DFT results

one rhenium atom on an unsupported 1T-SnS2 monolayer with two sulfur vacancies, one on each side, at the closest possible distance / HSE06+rVV10 on r²SCAN+rVV10 geometries (remark: the same calculation in r2SCAN+rVV10 missed its lab check; the top is a crossing of two electronic states; a second code binds it more weakly) / energy relative to the free atom (at the transition state for passing through): -3.90 eV
lone Bi atom on a substrate-free h-BN monolayer having a single vacancy at an B site / RPBE on r²SCAN+rVV10 geometries (remark: the same calculation in r2SCAN+rVV10 missed its lab check; the saddle is unconfirmed) / energy relative to the free atom (at the transition state for passing through): -0.18 eV / energy relative to an adatom on the pristine sheet (at the transition state for passing through): -0.30 eV
single Mg atom on freestanding 1H-WSe2 monolayer with one Se vacancy in the top Se layer / rev-vdW-DF2 on r²SCAN+rVV10 geometries (remark: the same calculation in r2SCAN+rVV10 missed its lab check; the top is a crossing of two electronic states) / energy relative to the free atom (at the transition state for passing through): 3.54 eV / energy relative to an adatom on the pristine sheet (at the transition state for passing through): 3.79 eV
one Mg atom on a free-standing graphene monolayer with a divacancy and 4 substitutional O at its rim / rev-vdW-DF2 on r²SCAN+rVV10 geometries (remark: the same calculation in r2SCAN+rVV10 missed its lab check; the top is a crossing of two electronic states; may not be converged) / energy relative to the free atom (at the transition state for passing through): -0.19 eV / energy relative to an adatom on the pristine sheet (at the transition state for passing through): -0.04 eV
one Fe atom on substrate-free graphene with a V6 hole (one C6 ring removed) and one H attached to each of its 6 rim atoms / RPBE on r²SCAN+rVV10 geometries (remark: the same calculation in r2SCAN+rVV10 missed its lab check; a lower path may be missing) / energy relative to the free atom (at the transition state for passing through): 0.68 eV / energy relative to an adatom on the pristine sheet (at the transition state for passing through): 0.65 eV
single Pt adatom on a free-standing pristine 1T-HfS2 monolayer / HSE06+rVV10 on r²SCAN+rVV10 geometries (remark: the same calculation in r2SCAN+rVV10 missed its lab check; may not be converged) / energy relative to the free atom (at the transition state for passing through): -1.99 eV
one W atom on free-standing pristine monolayer 1H-WS2 / rev-vdW-DF2 on r²SCAN+rVV10 geometries (remark: the same calculation in r2SCAN+rVV10 missed its lab check) / energy relative to the free atom (at the transition state for passing through): 0.14 eV
Sb (single atom) / free-standing pristine hexagonal SiO2 bilayer / RPBE on r²SCAN+rVV10 geometries (remark: the same calculation in r2SCAN+rVV10 missed its lab check; the top is a crossing of two electronic states) / energy relative to the free atom (at the transition state for passing through): 3.60 eV